Computed values

PET-OMat-S+D3(BJ) (machine-learned potential) run on 4H-SnS2, +2.25% shear strain between [1-100] and [0001] finished: E_strained − E_unstrained = 0.273 meV atom⁻¹, τ = 0.180 GPa
PBEsol+D3 run on CsKBrI (R3m, rhombohedral), +1% uniaxial strain along [0001] finished: E_strained − E_unstrained = 0.156 meV atom⁻¹, axial stress under uniaxial loading (tensile positive) = 0.119 GPa
PET-OMat-S (machine-learned potential) run on SrLaAuSTe2 (Cmcm, orthorhombic), -0.8% biaxial strain in the (001) plane finished: E_strained − E_unstrained = 0.995 meV atom⁻¹, average in-plane normal stress (+ tensile, − compressive) = -0.684 GPa
GFN1-xTB (tight binding) run on B3N2P (I-4m2, tetragonal), +4.5% uniaxial strain along [100] finished: E_strained − E_unstrained = 25.55 meV atom⁻¹, axial stress under uniaxial loading (tensile positive) = 22.35 GPa
r²SCAN+D3(BJ) run on rhombohedral Bi2Se3 (R-3m), -4.5% uniaxial strain along [0001], other dimensions held finished: E_strained − E_unstrained = 8.274 meV atom⁻¹, axial stress under uniaxial loading (tensile positive) = -2.250 GPa
Stillinger-Weber (force field) run on Cd4S3Te (Cm, monoclinic), -1.5% uniaxial strain along [100] finished: E_strained − E_unstrained = 1.644 meV atom⁻¹, axial stress under uniaxial loading (tensile positive) = -1.282 GPa
vdW-DF3-opt1 run on MgCu2SiSe4 (Pmn21), +6.75% shear strain between [010] and [100] finished: E_strained − E_unstrained = 6.614 meV atom⁻¹, τ = 1.442 GPa
PET-OMAD-S+D3(BJ) (machine-learned potential) run on LuCoH6 (R-3m), +2.25% biaxial strain in the (0001) plane finished: E_strained − E_unstrained = 6.212 meV atom⁻¹, average in-plane normal stress (+ tensile, − compressive) = 5.544 GPa
PET-OMAD-S (machine-learned potential) run on CsRbCaH4 (I4mm, tetragonal), +4.5% shear strain between [100] and [001] finished: E_strained − E_unstrained = 1.164 meV atom⁻¹, τ = 0.434 GPa
DFT (LDA) run on Tl2PdHgCl6 (C2/m, monoclinic), +1.5% shear strain between [001] and [010] finished: E_strained − E_unstrained = 0.198 meV atom⁻¹, τ = 0.174 GPa
DFT (r2SCAN) run on Tl3VO4 (Imm2, orthorhombic), -1.5% uniaxial strain along [100] finished: E_strained − E_unstrained = 0.765 meV atom⁻¹, axial stress under uniaxial loading (tensile positive) = -0.827 GPa
PET-OMat-S (machine-learned potential) run on Si2GeSn (P3m1, trigonal), -2% biaxial strain in the (10-10) plane finished: E_strained − E_unstrained = 8.472 meV atom⁻¹, average in-plane normal stress (+ tensile, − compressive) = -2.750 GPa
PET-OMAD-S (machine-learned potential) run on zincblende MgSe, +2.4% biaxial strain in the (001) plane finished: E_strained − E_unstrained = 2.453 meV atom⁻¹, average in-plane normal stress (+ tensile, − compressive) = 0.671 GPa
PET-MAD-S 1.6 (machine-learned potential) run on Ra2AsI (R-3m, rhombohedral), -1% uniaxial strain along [11-20] finished: E_strained − E_unstrained = 0.423 meV atom⁻¹, axial stress under uniaxial loading (tensile positive) = -0.264 GPa
DFT (LDA) run on WMoS3Se (P3m1), +2.4% uniaxial strain along [0001] finished: E_strained − E_unstrained = 1.082 meV atom⁻¹, axial stress under uniaxial loading (tensile positive) = 1.030 GPa
MACE-MPA-0 (machine-learned potential) run on tetragonal scheelite BiVO4 (I41/a, tetragonal), -2% biaxial strain in the (001) plane finished: E_strained − E_unstrained = 7.127 meV atom⁻¹, average in-plane normal stress (+ tensile, − compressive) = -4.417 GPa
DFT (LDA) run on GaO (Imm2), +1% uniaxial strain along [010], other dimensions held finished: E_strained − E_unstrained = 0.438 meV atom⁻¹, axial stress under uniaxial loading (tensile positive) = 1.002 GPa
r²SCAN+D3(BJ) run on BiSBr (P21/m), -1.6% biaxial strain in the (100) plane finished: E_strained − E_unstrained = 1.817 meV atom⁻¹, average in-plane normal stress (+ tensile, − compressive) = -0.611 GPa
GFN1-xTB (tight binding) run on InAl4P4As (R3m, rhombohedral), -2% uniaxial strain along [1-100] finished: E_strained − E_unstrained = 2.411 meV atom⁻¹, axial stress under uniaxial loading (tensile positive) = -1.718 GPa
DFT (r2SCAN) run on ZnAl2SeTe3 (P1, triclinic), -1.5% uniaxial strain along [001] finished: E_strained − E_unstrained = 1.230 meV atom⁻¹, axial stress under uniaxial loading (tensile positive) = -0.895 GPa
DFT-PBEsol run on ScInAl2N4 (P-4m2, tetragonal), +2.4% biaxial strain in the (001) plane, other dimensions held finished: E_strained − E_unstrained = 15.40 meV atom⁻¹, average in-plane normal stress (+ tensile, − compressive) = 7.912 GPa
DFT (r2SCAN) run on theta-Al2O3 (C2/m), -1% biaxial strain in the (001) plane finished: E_strained − E_unstrained = 2.541 meV atom⁻¹, average in-plane normal stress (+ tensile, − compressive) = -4.330 GPa
DFT-PBEsol run on wurtzite BeS, -0.75% biaxial strain in the (11-20) plane finished: E_strained − E_unstrained = 1.274 meV atom⁻¹, average in-plane normal stress (+ tensile, − compressive) = -1.679 GPa
r²SCAN+D3(BJ)-ATM run on n = 2 Ruddlesden–Popper Sr3Ti2O7, +1.6% biaxial strain in the (001) plane, other dimensions held finished: E_strained − E_unstrained = 7.420 meV atom⁻¹, average in-plane normal stress (+ tensile, − compressive) = 5.548 GPa
optB88-vdW run on ZnSiN2 (R3m), +4.5% shear strain between [1-100] and [0001] finished: E_strained − E_unstrained = 4.882 meV atom⁻¹, τ = 3.198 GPa
PET-OMat-S (machine-learned potential) run on MgSnO3 (P21/m), -0.8% uniaxial strain along [010] finished: E_strained − E_unstrained = 0.530 meV atom⁻¹, axial stress under uniaxial loading (tensile positive) = -1.565 GPa
SevenNet-l3i5 (machine-learned potential) run on NbTaV (Imma, orthorhombic), +3% shear strain between [100] and [001] finished: E_strained − E_unstrained = 1.153 meV atom⁻¹, τ = 0.720 GPa
hybrid DFT (HSE06) run on RuPtO4 (Cmmm, orthorhombic), +2.4% biaxial strain in the (001) plane finished: E_strained − E_unstrained = 16.55 meV atom⁻¹, average in-plane normal stress (+ tensile, − compressive) = 10.26 GPa
r²SCAN+rVV10+SOC run on NaYIn2Br6 (R3), +5.4% shear strain between [0001] and [11-20] finished: E_strained − E_unstrained = 2.031 meV atom⁻¹, τ = 0.333 GPa
DFT-PBEsol run on Ag4Cl3Br (I-42m, tetragonal), +0.75% uniaxial strain along [001] finished: E_strained − E_unstrained = 0.018 meV atom⁻¹, axial stress under uniaxial loading (tensile positive) = 0.030 GPa
DFT-PBEsol run on alpha-SnS (Pnma), -1.5% biaxial strain in the (001) plane (remark: doubtful: it relaxed to a cell whose proportions differ from the given one's by over 8%) finished: E_strained − E_unstrained = 2.071 meV atom⁻¹, average in-plane normal stress (+ tensile, − compressive) = -0.898 GPa
TPSS run on TaNiGa (F-43m), -1% biaxial strain in the (001) plane finished: E_strained − E_unstrained = 3.302 meV atom⁻¹, average in-plane normal stress (+ tensile, − compressive) = -3.271 GPa